First-principles data

crystal & space group & case & method & remark & E_surf [J m-2] & observed \\
\hline
VNi(101) surface & P4/nmm, no. 129 & 10.3 Å thick film & MEAM (force field) & - & 2.40 & - \\
Ag2Cu7 & R-3 & (11-20) surface, 4.6 Å film & PET-OMat-S (machine-learned potential) & - & 1.29 & - \\
FrAuSe(100) surface & Cmcm, no. 63 & 10.9 Å thick film & GGA-PBEsol & - & 0.14 & - \\
SrSn2Se3(10-10) surface & P-3m1, no. 164 & 11.1 Å thick film & HSE & doubtful: it includes the strain energy of another functional's geometry & 0.38 & - \\
CoSb2-type iridium pernitride(001) surface & - & 9.3 Å thick film & MACE-MPA-0 (machine-learned potential) & doubtful & 0.66 & - \\
TaNbNi & Fmmm & (110) surface, 6.3 Å film & GGA-PBEsol & - & 2.83 & - \\
RbBeF3(001) surface & P212121, no. 19 & 6.3 Å thick film & HSEsol & doubtful: it includes the strain energy of another functional's geometry & 0.15 & - \\
BaZnP & C2/m & (010) surface, 12.5 Å film & r²SCAN & - & 0.72 & - \\
In2Au2Sn(10-11) surface & P-3m1, no. 164 & 10.1 Å thick film & r2SCAN+SOC & - & 0.63 & - \\
θ-CuGa2(001) surface & - & 17.3 Å thick film & PET-MAD-S 1.6 (machine-learned potential) & - & 1.04 & - \\
La5Ga4Al(110) surface & P4/mmm, no. 123 & 10.5 Å thick film & HISS & doubtful: it includes the strain energy of another functional's geometry & 0.92 & - \\
Mg4Sc3Ag & P4/mmm & (110) surface, 4.9 Å film & HSE & doubtful: it includes the strain energy of another functional's geometry & 1.01 & - \\
SrCaMgP2 & Cmc21 & (110) surface, 8.2 Å film & PET-OMAD-S (machine-learned potential) & - & 1.04 & - \\
Ti2Pt(100) surface & I4/mmm, no. 139 & 7.8 Å thick film & PET-MAD-S 1.6 (machine-learned potential) & - & 2.49 & - \\
Zr2NiCu & P21/m & (001) surface, 5.9 Å film & GGA-PBEsol & - & 2.16 & - \\
Ti3Mo5(010) surface & C2/m, no. 12 & 9.0 Å thick film & GGA-PBEsol & - & 2.57 & - \\
Cd6SSe4Te(100) surface & C2, no. 5 & 6.5 Å thick film & r²SCAN & - & 0.38 & - \\
In2HfO5(001) surface & Cmcm, no. 63 & 16.1 Å thick film & GGA-PBEsol & - & 1.10 & - \\
FePt4(100) surface & I4/m, no. 87 & 12.2 Å thick film & EAM (force field) & - & 2.93 & - \\
calcium fluoride(311) surface & Fm-3m, no. 225 & 4.9 Å thick film & HSE & - & 1.02 & CaF2 (fluorite, Fm-3m): surface energy = 0.45 J/m² (controlled cleavage) \\
MgScCu2(110) surface & Fm-3m, no. 225 & 6.7 Å thick film & optB88-vdW & doubtful: it includes the strain energy of another functional's geometry & 1.52 & - \\
V2WSi6(001) surface & C222, no. 21 & 6.4 Å thick film & HSE & doubtful: it includes the strain energy of another functional's geometry & 2.40 & - \\
Ti3SiC(001) surface & Pnma, no. 62 & 11.8 Å thick film & PET-OMAD-S (machine-learned potential) & - & 2.29 & - \\
Pb4Se3Te(100) surface & Imm2, no. 44 & 9.3 Å thick film & GGA-PBEsol & - & 0.23 & - \\
Cu3In2(0001) surface & P-3m1, no. 164 & 16.1 Å thick film & vdW-DF3-opt1 & doubtful: it includes the strain energy of another functional's geometry & 1.08 & - \\
Y2ZrRh3(10-10) surface & P-3m1, no. 164 & 12.2 Å thick film & PET-OMat-S (machine-learned potential) & - & 1.18 & - \\
Ti3AlO(110) surface & Cmcm, no. 63 & 5.8 Å thick film & SevenNet-l3i5 (machine-learned potential) & - & 1.47 & - \\
InAl2BAs4 & R3m & (11-20) surface, 5.9 Å film & PET-OMAD-S (machine-learned potential) & - & 0.47 & - \\
NbPd(110) surface & P4/mmm, no. 123 & 11.8 Å thick film & BLYP & doubtful: it includes the strain energy of another functional's geometry & 1.49 & - \\
PtPdSi2(010) surface & P21/m, no. 11 & 3.6 Å thick film & PET-MAD-S 1.6 (machine-learned potential) & - & 1.26 & - \\
LiBaBi(100) surface & P4/nmm, no. 129 & 7.5 Å thick film & GGA-PBEsol & - & 0.61 & - \\
chalcopyrite ZnSnN2 & I-42d & (110) surface, 10.0 Å film & AM05 & doubtful: it includes the strain energy of another functional's geometry & 1.68 & - \\